First-principles data

We ran ωB97M-V//ωB97X-D3(BJ) on gaseous Cu(acac)2⁺ (cation of: bis(acetylacetonato)copper) (remark: a ground state's spin is unsure) and found that its spin multiplicity of the ground state is 3. When gaseous Ta(NtBu)H (name: (tert-butylimido)hydridotantalum) is calculated with ωB97M-V//ωB97X-D3(BJ) (remark: a ground state's spin is unsure; spin-contaminated; lacks the spin-orbit correction), the spin multiplicity of the ground state is 1. We ran ωB97M-V//ωB97X-D3(BJ) on gaseous InMe(tBu)⁺ (cation of: (tert-butyl)(methyl)indium) and found that its spin multiplicity of the ground state is 1. We ran ωB97M-V//PBE0-D3(BJ) on gaseous Co(mmp)2 (mmp: 1-methoxy-2-methyl-2-propoxo) (remark: a ground state's spin is unsure) and found that its ground-state spin multiplicity is 4. When gaseous CoFCl (name: chlorofluorocobalt) is calculated with ωB97M-V//ωB97X-D3(BJ), the spin multiplicity of the ground state is 4. When gaseous InH2(AsH3)⁺ (cation of: (arsine)dihydridoindium) is calculated with ωB97M-V//ωB97X-D3(BJ), the spin multiplicity of the ground state is 1. We ran ωB97M-V//ωB97X-D3(BJ) on gaseous ZrFCl (name: chlorofluorozirconium) and found that its spin multiplicity of the ground state is 3. When gaseous MoCl3(NMe2)⁺ (cation of: trichloro(dimethylamido)molybdenum) is calculated with ωB97M-V//ωB97X-D3(BJ), the spin multiplicity of the ground state is 2. When gaseous Rh(EtCp)2⁻ (anion of: bis(ethylcyclopentadienyl)rhodium) is calculated with ωB97M-V//ωB97X-D3(BJ) (remark: a ground state's spin is unsure), the spin multiplicity of the ground state is 3. We ran ωB97M-V//ωB97X-D3(BJ) on gaseous ReBr3⁻ (anion of: rhenium tribromide) and found that its spin multiplicity of the ground state is 6. When gaseous Fe(OH)(Me-amd)⁺ (cation of: (N,N'-dimethylacetamidinato)(hydroxo)iron) is calculated with ωB97M-V//ωB97X-D3(BJ), the spin multiplicity of the ground state is 6. We ran ωB97M-V//ωB97X-D3(BJ) on gaseous GaH(PH3) (name: hydrido(phosphine)gallium) and found that its spin multiplicity of the ground state is 1. We ran ωB97M-V//PBE0-D3(BJ) on gaseous RhH(PF3)4 and found that its ground-state spin multiplicity is 1. When gaseous RhCp(CO)(SMe2)⁺ (cation of: carbonyl(cyclopentadienyl)(dimethyl sulfide)rhodium) is calculated with ωB97M-V//ωB97X-D3(BJ), the spin multiplicity of the ground state is 2. We ran ωB97M-V//PBE0-D3(BJ) on gaseous IrCp(chd) (chd: 1,3-cyclohexadiene) and found that its ground-state spin multiplicity is 1. When gaseous MnOBr⁻ (anion of: bromooxomanganese) is calculated with ωB97M-V//ωB97X-D3(BJ), the spin multiplicity of the ground state is 6.